First-principles data

Within r²SCAN+rVV10, a single chromium adatom at the B-type step edge, with its triangular microfacet, on hafnium (0001) (remark: this method missed its lab check on metal adatoms; the slab's magnetism may be an artefact) is found to have an E_ads(step foot) relative to the gas-phase atom (negative = exothermic) of -3.445 eV.
Within RPBE, a single tungsten adatom at the B-type step edge, with its triangular microfacet, on osmium (0001) (remark: the same calculation in r2SCAN+rVV10 missed its lab check on metal adatoms) is found to have an E_ads(step foot) relative to the gas-phase atom (negative = exothermic) of -6.878 eV.
Within GGA-PBEsol, a single Cu adatom at a close-packed step of Nb(110) (remark: the same calculation in r2SCAN+rVV10 missed its lab check on metal adatoms) is found to have an E_ads(step foot) relative to the gas-phase atom (negative = exothermic) of -4.233 eV.
Within RPBE, a single Zr adatom at a close-packed step of Ni(100) (remark: the same calculation in r2SCAN+rVV10 missed its lab check on metal adatoms; the adatom is metastable, as it's lower once it enters or rearranges the surface) is found to have an E_ads(step foot) relative to the gas-phase atom (negative = exothermic) of -6.805 eV.
Within RPBE, a lone Bi adatom at a square-microfaceted A step on Ag(111) (remark: the same calculation in r2SCAN+rVV10 missed its lab check on metal adatoms) is found to have an E_ads(step foot) relative to the gas-phase atom (negative = exothermic) of -2.558 eV.
Within GGA-PBEsol, a single Al adatom at an A-type step on Al(111) with Zn in every other edge site (remark: the same calculation in r2SCAN+rVV10 missed its lab check on metal adatoms; the adatom is metastable, as it's lower once it enters or rearranges the surface; the added element's arrangement is assumed) is found to have an E_ads(step foot) relative to the gas-phase atom (negative = exothermic) of -3.690 eV.
a single nickel adatom at the B-type step edge, with its triangular microfacet, on palladium (111) was studied in RPBE (remark: the same calculation in r2SCAN+rVV10 missed its lab check on metal adatoms; the slab's magnetism may be an artefact), where its E_ads(step foot) relative to the gas-phase atom (negative = exothermic) equals -3.575 eV.
a single silver adatom at the B-type step edge, with its triangular microfacet, on ruthenium (0001) was studied in RPBE (remark: the same calculation in r2SCAN+rVV10 missed its lab check on metal adatoms), where its E_ads(step foot) relative to the gas-phase atom (negative = exothermic) equals -2.360 eV.
Within GGA-PBEsol, a single Mg adatom at an A step (with a square microfacet) of Re(0001) (remark: the same calculation in r2SCAN+rVV10 missed its lab check on metal adatoms) is found to have an E_ads(step foot) relative to the gas-phase atom (negative = exothermic) of -2.898 eV.
Within r²SCAN+rVV10, a single Ta adatom at an A step (with a square microfacet) of Cu(111) (remark: this method missed its lab check on metal adatoms; the adatom is metastable, as it's lower once it enters or rearranges the surface; functionals disagree on its spin) is found to have an E_ads(step foot) relative to the gas-phase atom (negative = exothermic) of -5.446 eV.
a single W adatom at a close-packed step of Ir(100) was studied in r²SCAN+rVV10 (remark: this method missed its lab check on metal adatoms; the adatom is metastable, as it's lower once it enters or rearranges the surface), where its E_ads(step foot) relative to the gas-phase atom (negative = exothermic) equals -8.456 eV.
a single Al adatom at a close-packed step of Rh(100) was studied in r²SCAN+rVV10 (remark: this method missed its lab check on metal adatoms; the program warned about an electronic state; the slab's magnetism may be an artefact), where its E_ads(step foot) relative to the gas-phase atom (negative = exothermic) equals -5.977 eV.